We ran DD-r2SCAN on a vacancy–hydrogen defect pair (V_Zn–Hᵢ) in monoclinic indium gallium zinc oxide (No. 10) (ordered cations, spin moment of 1 μB in the +2 charge state and 0 μB in the +1 charge state) and found that its ΔQ (+2/+1) is 3.21 amu^½ Å and its peak atomic displacement for the +2/+1 charge-state pair is 0.22 Å.
We ran HSE06 ΔSCF on r2SCAN+rVV10 geometries on a Pt atom (bonded to 8 C) of intact adsorbed Pt(MeCp)Me3 on bare, unpassivated (0001) surface of the α polymorph of Al₂O₃ (adsorption density 0.73 nm⁻²) (remark: its lab check passed, but had no case like this; its calibration, in a metal, may not carry over; less sure for a transition metal in a compound) and found that its Pt 4f7/2 BE (vs. E_vac of the adsorbate-free surface, one-point calibration to experiment) is 79.15 eV.
We ran r2SCAN on Sc-doped Σ7 (21-30)[0001] symmetric tilt grain boundary of hcp Ru (A = 0.61 nm² per solute) (remark: not checked against measurements; the host has moments that may be an artifact) and found that its surface segregation energy from a substitutional site in bulk Ru, solute at its most stable site on either fracture surface (negative if bound) is -2.23 eV.
We ran rev-vdW-DF2 on an ordered monolayer of the alkyne C10H18 (R-C≡CH → RCC* + ½ H2, R = octyl) on (111) face of bare gold (coverage 4.58 molecules nm⁻², 1 per surface cell) (remark: without the herringbone reconstruction) and found that its gauche defect count of the molecular tails is 0 per cell, its mean molecule–substrate bond count is 3 per molecule and its average C–Au bond length (molecule–surface) is 2.28 Å.
When the gas-phase reaction Hf(vinyl)4 → HfH(vinyl)3 + C2H2 is calculated with ωB97M(2)//PBE0-D3(BJ) (remark: not checked against measurements), the reaction enthalpy ΔH_r at T = 298 K is 176.2 kJ/mol.
We ran r2SCAN+rVV10 on titanium-doped tetragonal-phase HfO₂ (P42/nmc), doping level 6.25% of cation sites (epitaxially strained to the (111) plane of the polar phase at -1% biaxial strain, in its own lowest-energy orientation, single Hf₃₀Ti₂O₆₄ SQS) (remark: not checked against measurements; the tetragonal cell is distorted, and is tetragonal only on average) and found that its shortest pseudocubic lattice parameter is 5.051 Å, its pseudocubic lattice parameter b_pc, with a_pc ≤ b_pc ≤ c_pc is 5.052 Å and its longest pseudocubic lattice constant is 5.192 Å.
We ran rev-vdW-DF2 on CH3F adsorbed on Mo(110) (remark: this method missed its lab check) and found that its binding energy to the surface (negative if bound) is -0.34 eV and its formation energy relative to CH₄(g), HF(g) and H₂(g) is 0.77 eV.
We ran a collision-limit estimate on ωB97M-V//PBE0-D3(BJ) on the gas-phase reaction ReCp(CO)2(SMe2) → ReCp(CO)2 + Me2S (remark: not checked against measurements) and found that its log10 k_∞ (s⁻¹), upper bound, 200 °C is -3.2, its log10 k_∞ (s⁻¹), upper bound, 300 °C is 0.7 and its log10 k_∞ (s⁻¹), upper bound, 400 °C is 3.4.
We ran transition-state theory on ωB97M-V//r2SCAN+rVV10 on the reaction O-H* + Ru(EtCp)(NC4H4) → O-Ru(EtCp)* + pyrrole (Ru(EtCp)(NC4H4) = (ethylcyclopentadienyl)(pyrrolyl)ruthenium) at a full inhibitor layer of bis(dimethylamino)dimethylsilane (bound by SiMe2(NMe2)2 + H* → SiC4H12N* + C2H7N; 2.1 per nm²) on a-SiO₂ with an OH site density of 4.1 sites/nm² (supercell area 1.45 nm², p_gas = 10 Pa) (remark: not checked against measurements; no saddle was found; one patch of a glass that a learned potential made; the products lie above the transition state; the slab has a lower form; with estimated vibrations) and found that its log10 of the net turnover frequency in s⁻¹ at 150 °C, neglecting competing reactions is -11.6, its log10 of the net turnover frequency in s⁻¹ at 250 °C, neglecting competing reactions is -8.7 and its log10 of the net turnover frequency in s⁻¹ at 350 °C, neglecting competing reactions is -6.7.
When the elementary step cyclo[CH(O)CH₂CHCHCHCH₂CH₂CH]* → cyclo[CH(O)CH₂CHCHCHCHCH₂CH]* + H* on the Cu(111) surface is calculated with optB88-vdW//rev-vdW-DF2 (remark: not checked against measurements), the reaction energy at infinite separation of the adsorbed species is 0.16 eV.
We ran r2SCAN+rVV10 on a surface Ir atom (bonded to 9 Ir, and to C and Al of the adsorbate; 0.2 Å above the adsorbate-free surface's top heavy atom) beside intact adsorbed AlMe2(OiPr) on clean (111) surface of iridium (adsorption density 0.98 nm⁻²) (remark: partly dissociated, with a bond stretched by over 18%) and found that its shortest Ir–Ir bond length is 2.70 Å, its longest Ir–Ir bond length is 2.84 Å, its distance from surface Ir to the bonded C atom of the adsorbate is 2.16 Å and its distance from surface Ir to the bonded Al atom of the adsorbate is 2.61 Å.
When dissociative electron attachment to gas-phase V(SiH₃)₃ forming SiH₃⁻ and V(SiH₃)₂ is calculated with B2GP-PLYP-D3(BJ)//ωB97X-D3(BJ) (remark: not checked against measurements; spin-contaminated), the thermodynamic energy threshold E_thr at 0 K is 0.30 eV.
When the ionization of aqueous HCN to CN⁻ and H⁺ (ligand, in any protonation state: cyanide) is calculated with ωB97M-V/SMD//B3LYP-D4 with 12 explicit outer waters (remark: the method's mean absolute error on like measurements is 1.1 log units), the negative base-10 logarithm of the acid dissociation constant at 25 °C is 6.1 and the ΔG° of reaction at 25 °C is 34.9 kJ/mol.
When a pair of neutral S and Cl atoms in vacuum (lowest-lying state found, measured from the free-atom dissociation limit) is calculated with scalar-relativistic ωB97M-V (remark: not checked against measurements), the pair interaction energy at an interatomic distance of 1 Å is 74.90 eV, the pair interaction energy at an interatomic distance of 1.1 Å is 45.84 eV, the pair interaction energy at an interatomic distance of 1.2 Å is 26.90 eV, the pair interaction energy at an interatomic distance of 1.3 Å is 14.85 eV, the pair interaction energy at an interatomic distance of 1.4 Å is 7.304 eV and the pair interaction energy at an interatomic distance of 1.5 Å is 2.652 eV.
We ran r2SCAN on (Be, Ti)-codoped w-GaN with Be on 16.7% and Ti on 16.7% of cation sites (zero pressure, one Ga₃₂Be₈Ti₈N₄₈ SQS, single-domain state) (remark: not checked against measurements) and found that its second-order elastic constant C11 is 325 GPa, its second-order elastic constant C12 is 130 GPa, its second-order elastic constant C13 is 109 GPa, its second-order elastic constant C33 is 315 GPa and its second-order elastic constant C44 is 91 GPa.
We ran rev-vdW-DF2 on O-precovered Rh(111) (6.0 O per nm²) with adsorbed CCHCHCO (periodic surface cell of 1.01 square nanometres) (remark: the layer rearranges into a higher form than its reference, and a lower one may exist) and found that its nearest surface Rh distance from adsorbate C is 1.93 Å, its nearest surface Rh distance from adsorbate O is 2.13 Å, its largest C-C bond length inside the adsorbate is 1.45 Å, its d(C–H) in the adsorbate is 1.09 Å and its d(C–O) in the adsorbate is 1.25 Å.